Simulation summary

DFT-PBEsol run on Ca1 Hf1 Sb2 (R3m) (remark: without LO-TO splitting) finished: top zone-centre optical mode = 194 cm-1
DFT-r2SCAN run on Ga2Al2N3P (Cmm2) (remark: without LO-TO splitting) finished: top zone-centre optical mode = 612 cm-1
HSE06+D3 run on Br1 H1 I1 Y1 (P6₃mc), ε = +2% along [0001], all other strain components zero (remark: without LO-TO splitting) finished: top zone-centre optical mode = 1021 cm-1
DFT-r2SCAN run on Cs2 F4 Zn1 (I4/mmm), keeping the Fr₂ZnF₄ lattice (remark: without LO-TO splitting) finished: top zone-centre optical mode = 392 cm-1
rVV10 run on CaSn2Br6 (R-3m), on the lattice of CaPb2Br6 (remark: without LO-TO splitting) finished: top zone-centre optical mode = 214 cm-1
DFT-r2SCAN run on GeC (germanium carbide) (P-6m2) (remark: without LO-TO splitting) finished: top zone-centre optical mode = 896 cm-1
DFT-r2SCAN run on In5Ga2Sb7 (R3m) (remark: without LO-TO splitting) finished: top zone-centre optical mode = 210 cm-1
DFT-r2SCAN run on Ag2 Al1 In1 Te4 (I-4) (remark: without LO-TO splitting) finished: top zone-centre optical mode = 298 cm-1